Compound; Space group; System; Theory; Ead of H using HSE06 [eV]
Nb4N5; I4/m; (001) surface; the study of adsorption in HSE06 (starting from r2SCAN's structures); -0.13